Crystal; Space group; System; Functional; Result
AlAs₄Ga₆P₃; Imm2; -; PET-MAD-S 1.6 (machine-learned potential); "shear modulus (Hill average) 43.64 GPa; Young's modulus (Hill average) 108.2 GPa; Poisson's ratio (Hill average) 0.240; Vickers hardness (empirical estimate) 6.589 GPa; longitudinal speed of sound in a polycrystal 5.279 km/s; transverse speed of sound in a polycrystal 3.086 km/s"
B₂Fe₂Mn; P4/mbm; -; DFT-PBEsol; "shear modulus (Hill average) 139.1 GPa; Young's modulus (Hill average) 351.9 GPa; elastic constant C11 463.3 GPa; elastic constant C12 207.0 GPa; elastic constant C13 183.9 GPa; elastic constant C33 268.4 GPa"
CaF₆LuNa; P3; -; PET-MAD-S 1.6 (machine-learned potential); "shear modulus (Hill average) 48.61 GPa; Young's modulus (Hill average) 122.8 GPa; elastic constant C11 146.6 GPa; elastic constant C12 53.13 GPa; elastic constant C13 58.15 GPa; elastic constant C33 147.5 GPa"
Ru8Ga; I4/mmm; on the lattice of Cu8Ga; PET-OMat-S (machine-learned potential); "shear modulus (Hill average) 219.2 GPa; Young's modulus (Hill average) 577.0 GPa; elastic constant C11 852.5 GPa; elastic constant C12 313.1 GPa; elastic constant C13 415.7 GPa; elastic constant C33 717.8 GPa"
Cd₃Cu₄Rh; I4/mmm; using the RhAu₃Cu₄ cell parameters; MACE-MPA-0 (machine-learned potential); "shear modulus (Hill average) 42.69 GPa; Young's modulus (Hill average) 116.7 GPa; elastic constant C11 195.0 GPa; elastic constant C12 104.2 GPa; elastic constant C13 139.5 GPa; elastic constant C33 160.3 GPa"
AgAuLa₄Pb₄; Cm; -; PET-OMAD-S (machine-learned potential); "shear modulus (Hill average) 17.61 GPa; Young's modulus (Hill average) 47.89 GPa; Poisson's ratio (Hill average) 0.359; longitudinal speed of sound in a polycrystal 2.864 km/s; transverse speed of sound in a polycrystal 1.342 km/s; elastic Debye temperature 146.9 K"
In₂MgSe₂Te₂; C2; -; PET-MAD-S 1.6 (machine-learned potential); "shear modulus (Hill average) 14.62 GPa; Young's modulus (Hill average) 37.15 GPa; Poisson's ratio (Hill average) 0.271; longitudinal speed of sound in a polycrystal 3.087 km/s; transverse speed of sound in a polycrystal 1.731 km/s; elastic Debye temperature 179.8 K"
AlCMoNb; P3̄m1; -; PET-OMAD-S (machine-learned potential); "shear modulus (Hill average) 106.5 GPa; Young's modulus (Hill average) 264.7 GPa; elastic constant C11 286.4 GPa; elastic constant C12 93.39 GPa; elastic constant C13 120.2 GPa; elastic constant C33 304.1 GPa"
B4NP2As; Pm; -; DFT-PBEsol; "shear modulus (Hill average) 142.2 GPa; Young's modulus (Hill average) 339.3 GPa; Poisson's ratio (Hill average) 0.193; Vickers hardness (empirical estimate) 21.48 GPa; longitudinal speed of sound in a polycrystal 9.871 km/s; transverse speed of sound in a polycrystal 6.088 km/s"
CsLaOTe; R3m; -; SevenNet-0 (machine-learned potential); "shear modulus (Hill average) 12.57 GPa; Young's modulus (Hill average) 33.37 GPa; elastic constant C11 52.49 GPa; elastic constant C12 30.92 GPa; elastic constant C13 16.93 GPa; elastic constant C33 55.39 GPa"
magnesium selenide (MgSe); P6₃/mmc; -; rev-vdW-DF2; "shear modulus (Hill average) 16.31 GPa; Young's modulus (Hill average) 44.16 GPa; Poisson's ratio (Hill average) 0.354"
BrFeLaNb₂O₇; P4/mmm; -; PET-OMat-S (machine-learned potential); "shear modulus (Hill average) 50.11 GPa; Young's modulus (Hill average) 133.2 GPa; elastic constant C11 228.5 GPa; elastic constant C12 39.57 GPa; elastic constant C13 98.36 GPa; elastic constant C33 262.4 GPa"